Computed values

## Co2CO (P-6m2)
HSE06 results
largest spin moment on one atom: 1.384 μB

## ZrHfSrBaO6 (F-43m, #216), +2% (001) biaxial strain, out-of-plane dimension fixed
SevenNet-l3i5 (machine-learned potential) results
energy relative to the unstrained cell: 13.55 meV/atom
mean in-plane stress, positive in tension: 6.969 GPa

## GeP (germanium phosphide), nanosheet, -0.5% in-plane biaxial strain
r2SCAN results
mean electron mass: 0.27 m_e

## SrTaP2Br (Ima2), on the lattice of SrTaP2Cl
PBEsol results
density of states within about 0.2 eV of the Fermi level: 0.203 states/eV per atom

## ZnMg2O3 (Immm, #71), under biaxial strain of -1.6% in the (010) plane
PBEsol results
lowest optical phonon at the zone centre (negative if imaginary): 175.1 cm⁻¹
mean electronic relative permittivity: 3.744

## wurtzite indium(III) arsenide
PET-OMAD-S (machine-learned potential) results
lowest optical phonon at the zone centre (negative if imaginary): 40.00 cm⁻¹

## CaBr2 (calcium bromide), nanosheet
RPBE results
ionization energy: 7.5 eV

## Ti4CN3 (Cmmm, #65), +1.2% [001] uniaxial strain
PBE results
longest distance from N to its first shell of neighbours: 2.153 Å
mean transverse strain: -0.261 %

## Al2NiRu (Pmmm, #47), P4/mmm atomic arrangement with 33% mixed pairs
PET-OMat-S (machine-learned potential) results
energy relative to the Cmmm order: 24.02 meV/atom

## zincblende gallium(III) nitride, +3% (110) biaxial strain, out-of-plane dimension fixed
Stillinger-Weber (force field) results
energy relative to the unstrained cell: 30.41 meV/atom
mean in-plane stress, positive in tension: 13.47 GPa

## ideal β-cristobalite germania (Fd-3m, #227)
GW (G₀W₀@PBEsol) results
theoretical smallest direct gap: 6.484 eV
experimental value: GeO2 (rutile, P42/mnm): band gap 4.68 eV

## Sn3Si7 (I-4m2, #119)
PET-OMat-S (machine-learned potential) results
energy of formation: 0.1 eV/atom

## GaB3PSb2As (Pm, #6)
PET-OMat-S (machine-learned potential) results
shear modulus (Hill average): 61.84 GPa
Young's modulus (Hill average): 151.5 GPa
Poisson's ratio (Hill average): 0.225
Vickers hardness (empirical estimate): 9.337 GPa
longitudinal speed of sound in a polycrystal: 5.730 km/s
transverse speed of sound in a polycrystal: 3.412 km/s

## BaCsBr3 (Pnma, #62)
PBEsol results
hole mass (harmonic mean over directions): 1.496 m_e
shear modulus (Hill average): 6.25 GPa
Young's modulus (Hill average): 16.42 GPa
Poisson's ratio (Hill average): 0.314
longitudinal speed of sound in a polycrystal: 2.330 km/s

## LaSbV2O8 (I-4m2)
PBE+U results
largest spin moment on one atom: 0.000 μB

## VCo3Si8 (Cmmm)
PBEsol results
volume: 13 Å³/atom